First-principles data

Formula  Symmetry  Method  Remark  Result
Mg1 Nb2 Ru3  P4/mmm  PET-OMat-S (machine-learned potential)  -  single-crystal elastic constant C44 71.26 GPa; ν (Hill average) 0.274; speed of sound (longitudinal, polycrystalline) 5.591 km/s; speed of sound (shear waves, polycrystal) 3.119 km/s; θD from elastic constants 410.4 K
Be1 Cd4 Se5  R3m  TM  -  calculated lowest direct band-gap energy E_dir 0.967 eV
Ba2AgCuAl6  R-3m  DFT (PBEsol)  without LO-TO splitting  highest phonon wavenumber at q = 0 (without LO–TO splitting) 432 1/cm
Au2 In1 Pt1  P4/mmm  DFT (PBEsol)  -  lowest zone-centre optic mode frequency (negative when imaginary) 73.30 1/cm
La1 P1 S1 Sr1  R3m  r2SCAN meta-GGA  -  cell volume per atom 28.1 A^3/atom
ScTaIr2  Pm  SevenNet-l3i5 (machine-learned potential)  without LO-TO splitting  highest phonon wavenumber at q = 0 (without LO–TO splitting) 192 1/cm
CsCl-type cobalt monosilicide  Pm3̄m  r2SCAN+SOC  doubtful: the average over energy may be far from the value at the Fermi level itself, and can even change the other way  N(E) within ~0.2 eV of EF 0.516 states/eV per atom
Ga1 O8 V3  Cm  r2SCAN meta-GGA  -  unit cell dimension a 11.94 Å; cell length b 3.670 Å; c-axis lattice parameter 6.421 Å; crystal density 4.325 g/cm3; mean NN distance 1.783 Å; conventional-cell β 106.9 °